When CsCl-type CdLa (Pm-3m) is calculated with DFT-r2SCAN, the bulk modulus K is 47 GPa.
When AlMnSi (Fdd2) (non-spin-polarized) is calculated with DFT-r2SCAN, the bulk modulus K is 191 GPa.
When GaLi2Mo5 (P4/mmm) is calculated with DFT-PBE, the bulk modulus K is 136 GPa.
When LaMgNi (Pnma) is calculated with DFT-PBE, the bulk modulus K is 52 GPa.
When LiVO3 (Ama2) is calculated with r2SCAN+rVV10, the bulk modulus K is 39 GPa.
When Bi4GdMg5 (P-3m1) is calculated with r2SCAN+rVV10, the bulk modulus K is 44 GPa.
We ran DFT-r2SCAN on ZrCoAl (Cmcm) and found that its bulk modulus K is 121 GPa.
When As2BKLi2 (I4/mmm) is calculated with DFT-r2SCAN, the bulk modulus K is 28 GPa.
We ran DFT-r2SCAN on Co2FeV (Fm-3m) and found that its bulk modulus K is 207 GPa.
We ran DFT-r2SCAN on BeF3Li (C2) and found that its bulk modulus K is 29 GPa.
When B4HoV (P6/mmm) is calculated with DFT-PBE, the bulk modulus K is 217 GPa.
We ran DFT-PBE on Heusler Ru2SnTi and found that its bulk modulus K is 208 GPa.
We ran r2SCAN+rVV10 on Os2SiZr (Fm-3m) and found that its bulk modulus K is 268 GPa.
When Al3O4F (P-1) is calculated with r2SCAN+rVV10, the bulk modulus K is 133 GPa.
We ran DFT-r2SCAN on layered perovskite LaLiO4Ti and found that its bulk modulus K is 129 GPa.
When Gd2MnAu2 (Immm) is calculated with DFT-r2SCAN, the bulk modulus K is 83 GPa.